Calculated properties

* trigonal Ti<sub>2</sub>O(10-10)/tetragonal PtS(110) interface: r2SCAN+rVV10 shortest distance across 2.47 Å, interface dipole -1.16 eV
* Mg<sub>2</sub>La in contact with InP(001): r2SCAN meta-GGA interface energy -1.61 J/m²
* cubic ScAuSn(110) with a cubic TiW(110) [bcc (110)] overlayer: r2SCAN+rVV10 with HSE06 band edges (remark: this method failed a lab check: a barrier's change between two metals on one substrate) electron barrier 0.23 eV, hole barrier -0.08 eV
* hexagonal NdGa<sub>2</sub>(0001)/cubic LiZn(111) interface: r2SCAN+rVV10 work of separation 2.12 J/m², shortest distance across 2.69 Å, contact potential 1.25 eV
* W(100) [Im-3m]/cubic TaN(100) interface: r2SCAN+rVV10 work of separation 6.41 J/m², shortest distance across 2.14 Å, contact potential 1.10 eV
* tetragonal Zr<sub>9</sub>S<sub>2</sub>(101)/orthorhombic W<sub>2</sub>C(010) interface: r2SCAN+rVV10 work of separation 5.07 J/m², shortest distance across 2.20 Å, contact potential -1.18 eV
* monoclinic NiPS<sub>3</sub>(001) on monoclinic Ta<sub>2</sub>O<sub>5</sub>(100): r2SCAN+rVV10 with HSE06 band edges valence offset (film less substrate) 2.11 eV, conduction offset (film less substrate) 0.42 eV
* rhombohedral PdCoO<sub>2</sub>(01-15)/trigonal Ta<sub>2</sub>N(11-2-1) interface: r2SCAN+rVV10 work of separation 3.64 J/m², shortest distance across 1.97 Å, contact potential -0.04 eV
* W<sub>5</sub>Si<sub>3</sub> in contact with AlGaN<sub>2</sub>(10-10): r2SCAN with HSE06 band edges (remark: this method failed its lab check) electron barrier 1.31 eV, hole barrier 2.87 eV
* P63/mmc MnSb(10-11) on P-421m BaS3(100): r2SCAN+rVV10 (remark: this method failed a lab check: work of separation) work of separation 2.08 J/m²
* V3Si on InP(110): r2SCAN meta-GGA interface energy 0.42 J/m²
* I-42d CdSnP2(110) on P-4m2 InGaP2(100) [zincblende (110)]: r2SCAN+rVV10 (remark: not checked against measurements) valence offset (film less substrate) 0.02 eV, conduction offset (film less substrate) -0.53 eV
* R-3m Ba3As2O8(0001) on Pmc21 ScAlN2(100) [wurtzite (11-20)]: r2SCAN+rVV10 work of separation 0.75 J/m², shortest distance across 2.26 Å, interface dipole -2.16 eV
* tetragonal Ca<sub>4</sub>Bi<sub>2</sub>O(001) with an orthorhombic Pd<sub>2</sub>B(010) overlayer: r2SCAN+rVV10 with HSE06 band edges (remark: this method failed a lab check: a barrier's change between two metals on one substrate) electron barrier 1.41 eV, hole barrier -0.48 eV
* cubic CdSe(100)/orthorhombic BaTiO<sub>3</sub>(100) interface: r2SCAN+rVV10 work of separation 0.62 J/m², shortest distance across 2.25 Å, interface dipole 0.78 eV
* cubic SrS(100)/cubic InP(100) interface: r2SCAN+rVV10 work of separation 0.77 J/m², shortest distance across 2.69 Å, interface dipole -1.38 eV
* orthorhombic Y<sub>3</sub>TaO<sub>7</sub>(110) on rhombohedral GeSb<sub>2</sub>Te<sub>4</sub>(0001): r2SCAN+rVV10 with HSE06 band edges valence offset (film less substrate) -3.02 eV
* 1L-W<sub>0.25</sub>Mo<sub>0.75</sub>Se<sub>2</sub>/1L-HfSeS: HSE06 with r2SCAN's spin-orbit shift theoretical lower sheet's gap 1.411 eV, theoretical upper sheet's gap 1.776 eV
* InBi in contact with AlGaN<sub>2</sub>(0001): r2SCAN meta-GGA interface energy 1.28 J/m²
* W(110)/YVO<sub>4</sub>(100): r2SCAN+rVV10 with HSE06 band edges (remark: the interface didn't stay intact) electron barrier 0.34 eV
* YIn on CdTe(001): r2SCAN meta-GGA interface energy -0.59 J/m²
* BiOI monolayer contacted by Ti<sub>2</sub>CCl<sub>2</sub>: r2SCAN+rVV10 unrelaxed work of separation 0.228 J/m², spacing 3.468 Å, work function of the contact 4.630 eV, change of vacuum level on adding the sheet 0.090 eV
* CuAu(101)/Li<sub>2</sub>O(111): r2SCAN+rVV10 spacing 2.52 Å
* PtSn2 on SiGe(110): r2SCAN meta-GGA interface energy 0.70 J/m²